Calculated properties

Compound  Space group  System  Functional  Result
tetragonal Al3MoNbTi3  P4mm  gallium substituting for aluminum (next to 4 Al, 4 Nb and 4 Ti), 1 in 12  optB88-vdW  density of electronic states g(E) within roughly 0.4 eV on either side of the Fermi level 0.964 states/eV per atom
orthorhombic Ni5Pt6Co  Cmmm  -  DFT-PBEsol  density of electronic states g(E) within roughly 0.4 eV on either side of the Fermi level 1.397 states/eV per atom; spin polarization ratio near the Fermi energy -38.79 %; arithmetic mean of the Voigt and Reuss shear moduli 109.3 GPa; VRH-averaged elastic modulus E 286.7 GPa; largest on-site spin moment 1.983 Bohr magnetons; ν_VRH 0.311
trigonal ZrHfCN  P3m1  oxygen substituting for nitrogen (site 1 of 3), 1 in 9  DFT-HSE06  density of electronic states g(E) within roughly 0.4 eV on either side of the Fermi level 0.195 states/eV per atom
Ta3W2Mo  Cmmm  -  AM05  density of electronic states g(E) within roughly 0.4 eV on either side of the Fermi level 0.757 states/eV per atom